[DFT-PBEsol] AlGa2N3 (space group Cm): mean distance between the aluminum site and the 4 closest atoms = 1.903 Å
[DFT-PBE] LaAlO3 (space group C2/m): mean distance between the aluminum site and the 4 closest atoms = 1.850 Å
[PBE+D3(BJ)] Al3Se2S (space group Cm): mean distance between the aluminum site and the 4 closest atoms = 2.445 Å
[DFT-PBEsol] AlScO3 (space group C2/m): mean distance between the aluminum site and the 4 closest atoms = 1.787 Å
[DFT-PBEsol] Al2GaN3 (space group Pm): mean distance between the aluminum site and the 4 closest atoms = 1.897 Å
[PBE+D3(BJ)] Al8Te3Se3S2 (space group Pm): mean distance between the aluminum site and the 4 closest atoms = 2.518 Å
[DFT-PBE] GdAlO3 (space group C2/m): mean distance between the aluminum site and the 4 closest atoms = 1.900 Å
[DFT-PBEsol] Mo4AlS8 (space group F-43m) (remark: doubtful): mean distance between the aluminum site and the 4 closest atoms = 2.269 Å